First-principles data

Zr<sub>4</sub>VCN<sub>4</sub> [Cm, No. 8], hafnium incorporated on the zirconium sublattice (Hf<sub>Zr</sub>) (site 4 of 4), 1 in 12 / r2SCAN meta-GGA / electronic DOS in a window of about ±0.4 eV centered on the Fermi energy: 0.387 states/eV per atom
CuInTe<sub>2</sub> [I-42d, No. 122], nickel incorporated on the copper sublattice (Ni<sub>Cu</sub>), 1 in 10 / r2SCAN meta-GGA / unit cell dimension a: 6.246 angstrom / c: 12.41 angstrom / mean dopant–neighbour distance over the 4 closest atoms: 2.544 angstrom / volume change per atom: -0.178 %
PdCuSn(001) surface [I4/mmm, No. 139], 20.3 Å film / HSE06 hybrid DFT (remark: doubtful) / electronic DOS in a window of about ±0.2 eV centered on the Fermi energy: 0.348 states/eV per atom
Si<sub>2</sub>GeSn [Fmm2, No. 42] / HISS / calculated band gap E<sub>g</sub>: 0.6 eV
In3Al2N3As2 [Cm], neutral N vacancy (site 2 of 3), 30-atom cell / GAM / electronic DOS in a window of about ±0.4 eV centered on the Fermi energy: 0.196 states/eV per atom
Sr<sub>2</sub>ZrMnO<sub>6</sub> [Fm-3m, No. 225], lanthanum incorporated on the strontium sublattice (La<sub>Sr</sub>), 1 in 8 / DFT (PBEsol) (remark: not the ground state) / total spin magnetic moment of the cell: 11 μ_B / largest local magnetic moment (spin contribution): 2.285 μ_B
L12 Ni<sub>3</sub>Ge(111) surface, 8.1 Å film / DFT-LDA (remark: doubtful: it includes the strain energy of another functional's geometry) / surface energy σ: 2.1 J m⁻²
Co2NiAl [R3m], (11-20) surface, 3.8 Å film / r2SCAN meta-GGA / net magnetization: 1.1 μB per atom
HfGa<sub>2</sub>(010) surface [Cmmm, No. 65], 12.7 Å film / TM (remark: doubtful: it includes the strain energy of another functional's geometry) / surface energy σ: 1.7 J m⁻²
Al<sub>2</sub>SnO<sub>5</sub> [Cmcm, No. 63], neutral aluminum-site vacancy (V<sub>Al</sub>), 48-atom cell / r2SCAN meta-GGA (remark: doubtful) / calculated largest energy gap near the Fermi level: 2.440 eV
GaSc<sub>2</sub>N<sub>3</sub> [Imm2, No. 44] / vdW-DF-cx / calculated band gap E<sub>g</sub>: 2.7 eV
AgZn<sub>2</sub>AlSe<sub>4</sub>(100) surface [I-42m, No. 121], 14.4 Å film / HISS / electron affinity χ: 4.5 eV
Ti<sub>5</sub>WCo<sub>4</sub>(110) surface [P4/mmm, No. 123], 4.3 Å film / r2SCAN meta-GGA / WF: 4.1 eV
La<sub>2</sub>CoPtGe<sub>4</sub>(010) surface [Amm2, No. 38], 8.6 Å film / HSE06 hybrid DFT (remark: doubtful: it includes the strain energy of another functional's geometry) / surface energy σ: 1.3 J m⁻²
ScSbSe<sub>2</sub>Te, neutral tellurium-on-antimony antisite (Te<sub>Sb</sub>) (site 3 of 3) in a sheet, 30-atom cell, from the pure elements / r2SCAN+rVV10 (remark: doubtful: it includes the strain energy of another functional's geometry) / defect formation energy: 1.3 eV
SrLa<sub>4</sub>(110) surface [I4/mmm, No. 139], 7.8 Å film / HSE06 hybrid DFT / WF: 2.7 eV